Computed values

Q: What does HSE06 on r²SCAN+rVV10 geometries give for an interstitial O at the 180° domain wall on (010) in polar orthorhombic (Pca21) Hf0.5Zr0.5O2 (with the tetragonal pattern kept and the polar layers in register, cations ordered in planes that alternate along c, charge -2, defect at (0, 0, 0.5) of the non-polar parent's cell, one defect per 53 Å² of wall, wall moving with oxygen staying in its cation tetrahedron) (remark: not checked against measurements)?
A: The barrier for the same area of wall without the defect is 0.145 eV.

Task: estimate the HSE06-D3(BJ)//r²SCAN+rVV10 result for (cyclopentadienyl)tris(dimethylamido)hafnium adsorbed on a full inhibitor layer of acetic acid (bound by AcOH + OH* → C2H3O2* + H2O; 3.4 per nm²) on a-SiO2 with a surface OH coverage of 4.1 per nm² (1.45 nm² periodic slab model) (remark: not checked against measurements; one patch of a glass that a learned potential made; the slab has a lower form).
Answer: molecular adsorption energy (negative if bound) -0.82 eV

Q: What does rev-vdW-DF2//r²SCAN+rVV10 give for the etch step (*Ge)2GeCl2 + HCl(g) → (*Ge)GeCl3 + *GeH (HCl breaking the Ge-Ge back bond; once the site has reacted with 1 Cl2) on (2×1) Ge(100) with Cl on every dimer atom, one each (in-plane supercell area: 1.28 nm2) (remark: not checked against measurements; includes the strain of a crowded layer)?
A: The adsorption energy before reaction (negative if bound) is -0.14 eV and the reaction energy (from the separated reactants to the product) is -0.38 eV.

Q: What does B2GP-PLYP-D3(BJ)//ωB97X-D3(BJ) give for gaseous MoCp(allyl) (name: (allyl)(cyclopentadienyl)molybdenum) (remark: not checked against measurements; a ground state's spin is unsure)?
A: The vertical ionization energy is 6.43 eV, the adiabatic ionization energy is 6.06 eV, the adiabatic electron affinity is 0.95 eV and the anion vertical detachment energy is 0.98 eV.

Q: What does a collision-limit estimate on ωB97M-V//PBE0-D3(BJ) give for the gas-phase reaction AlMe2(OAc) → AlMe2 + OAc (remark: not checked against measurements)?
A: The log10 of an upper bound on the high-pressure rate constant in s⁻¹ (200 °C) is -46.4, the log10 of an upper bound on the high-pressure rate constant in s⁻¹ (300 °C) is -34.9 and the log10 of an upper bound on the high-pressure rate constant in s⁻¹ (400 °C) is -26.8.

Q: What does r²SCAN+rVV10 on r²SCAN geometries give for an extra Na atom in hydrogenated amorphous silicon carbide (SiC:H) with 42% H (Fermi level at mid-gap) (remark: not checked against measurements; the glass is a bond-switching model)?
A: The most stable charge state is 1 e.

Q: What does scalar-relativistic LDA give for the Fe + Re system (two neutral atoms in free space) (head-on approach along the lowest potential curve found, at the stated c.m. energy) (remark: not checked against measurements)?
A: The distance of closest approach (at 300 eV) is 0.842 Å, the distance of closest approach (at 1000 eV) is 0.639 Å and the distance of closest approach (at 3000 eV) is 0.4643 Å.

Q: What does ωB97M-V/SMD//B3LYP-D4 give for the ZrF3-NHZr(OH)3 + H2O reaction (aq, Zr–N cleavage, cluster model of oxidized Zr nitride surface) (3 extra explicit H2O, pure water, hydrolysis reaction) (remark: this method missed its lab check; includes the metal's uptake of water; the metal may hold too few waters; forms with a further bridge, which can be much lower, were left out)?
A: The Gibbs energy of the reactant complex relative to the separated reactants (25 °C) is -176.6 kJ/mol, the Gibbs energy of the transition state relative to the separated reactants (Zr-N breaks, 25 °C) is -99.2 kJ/mol and the Gibbs energy of the product complex relative to the separated reactants (25 °C) is -214.8 kJ/mol.

Task: estimate the HSE06 on r²SCAN+rVV10 geometries result for GaN (wurtzite) ((0001) film, +1% biaxial strain, homogeneous polarization switching via the h-BN-like structure).
Answer: calculated band gap (at the transition state) 3.11 eV

Q: What does r²SCAN molecular dynamics give for a struck N lattice atom in trisilicon tetranitride (Si3N4) (182-atom β-Si3N4 supercell at 0 K, primary knock-on atom on a threefold axis with 3 Si nearest neighbours, launched roughly 3° off [0001], 87° from head-on with one of them, on a line missing the N atom 2.9 Å ahead by 0.1 Å) (remark: not checked against measurements; from the kinematics of one head-on collision with a free atom)?
A: The minimum H ion energy to give the threshold recoil (for any lasting damage) is 65.5 eV, the minimum He ion energy to give the threshold recoil (for any lasting damage) is 23.7 eV, the minimum B ion energy to give the threshold recoil (for any lasting damage) is 16.7 eV, the minimum F ion energy to give the threshold recoil (for any lasting damage) is 16.8 eV, the minimum Ar ion energy to give the threshold recoil (for any lasting damage) is 21.3 eV and the minimum As ion energy to give the threshold recoil (for any lasting damage) is 30.9 eV.

Task: estimate the ωB97X-D3(BJ) result for gaseous SnCl3(O2CH)⁻ (doublet, anion of: trichloro(formato)tin).
Answer: highest Hirshfeld spin population on one Cl atom 0.21 and Hirshfeld spin population on the formato ligand 0.04

Q: What does ωB97M-V//ωB97X-D3(BJ) give for the gas-phase ion-pair formation e⁻ + SiH2(OMe2) → SiH(OMe2)⁺ + H⁻ + e⁻ (remark: not checked against measurements)?
A: The thermochemical threshold energy at 0 K is 8.36 eV.

Task: estimate the ωB97M-V//ωB97X-D3(BJ) result for the gas-phase protolysis NiCp2 + HCOOH → Ni(HCOO)Cp + CpH.
Answer: Eckart tunneling factor at the highest transition state (100 °C) 4.1, Eckart tunneling factor at the highest transition state (200 °C) 2.3, Eckart tunneling factor at the highest transition state (300 °C) 1.8 and Eckart tunneling factor at the highest transition state (400 °C) 1.5

Q: What does HSE06 give for gold at an interstitial site (Au_i) in zincblende carborundum (minimum-energy geometry along the jump path) (remark: not checked against measurements)?
A: The lowest principal value of the elastic dipole (positive if it expands the crystal) (charge +1, Fermi level at the valence band top) is 24.4 eV, the middle principal value of the elastic dipole (positive if it expands the crystal) (charge +1, Fermi level at the valence band top) is 25.0 eV and the highest principal value of the elastic dipole (positive if it expands the crystal) (charge +1, Fermi level at the valence band top) is 25.4 eV.

Q: What does r²SCAN-D4//ωB97X-D3(BJ) give for the gas-phase reaction H2O + SiCl(OSiH3)3 → HCl + Si(OH)(OSiH3)3 (second reactant: a molecular model of a chloride; surface modeled: silica) (remark: not checked against measurements)?
A: The activation enthalpy at 298 K (from separated reactants, singlet path) is 62.5 kJ/mol.

Q: What does ωB97X-D3(BJ) give for gaseous ZrCl4(PMe3)⁺ (doublet, cation of: tetrachloro(trimethylphosphine)zirconium)?
A: The shortest Zr-Cl distance (center to ligand) is 2.283 Å, the longest Zr-Cl distance (center to ligand) is 2.326 Å, the Zr-P distance is 3.355 Å, the smallest Cl-Zr-Cl angle is 107 degrees, the largest Cl-Zr-Cl angle is 112 degrees and the smallest Cl-Zr-P angle is 68 degrees.